Simulation summary

r²SCAN on HSE06 geometries predicts that an In substitutional on Ga next to a Fe substitutional on Ga in wurtzite gallium mononitride (P63mc) (charge +1, spin 2, about Cs symmetry, nucleus: Ga with 4 N at 1.94 to 1.98 Å, 3.17 Å from the atom with the most spin, mean of 2 alike) (remark: the isotropic part lacks core polarization; in a test radical the isotropic part was over 25% off the all-electron value) has a ⁶⁹Ga isotropic hyperfine coupling of 14.1 MHz and an axial hyperfine coupling constant b of ⁶⁹Ga (with A∥ = a + 2b) of 1.10 MHz.
PBEsol on HSE06 geometries predicts that a Re substitutional on Ga in beta-gallium sesquioxide (charge +2, spin 1, on the Ga site with 6 O at a mean 2.00 Å, about C1 symmetry, nucleus: Ga with 6 O at 1.90 to 2.12 Å, 3.13 Å from the atom with the most spin) (remark: the isotropic part lacks core polarization) has a ⁶⁹Ga isotropic hyperfine coupling of 102 MHz and an axial hyperfine coupling constant b of ⁶⁹Ga (with A∥ = a + 2b) of 2.56 MHz.
hybrid DFT (HSE06) gives a Na substitutional on Ga in ZB gallium monoarsenide (charge -1, spin 1/2, about C3v symmetry, nucleus: Ga with 4 As at 2.41 to 2.47 Å, 6.71 Å from the atom with the most spin, mean of 3 alike) (remark: the isotropic part lacks core polarization) a ⁶⁹Ga isotropic hyperfine coupling of 1.93 MHz and an axial hyperfine coupling constant b of ⁶⁹Ga (with A∥ = a + 2b) of 1.45 MHz.
DD-PBE0 on HSE06 geometries predicts that Si on Ga's site next to a vacancy of P in zinc-blende GaP (F-43m) (charge +1, spin 1/2, about Cs symmetry, nucleus: Ga with 4 P at 2.36 to 2.37 Å, 7.66 Å from the atom with the most spin, mean of 2 alike) (remark: this charge is never the stable one; the isotropic part lacks core polarization) has a ⁶⁹Ga isotropic hyperfine coupling of 35.8 MHz and an axial hyperfine coupling constant b of ⁶⁹Ga (with A∥ = a + 2b) of 2.66 MHz.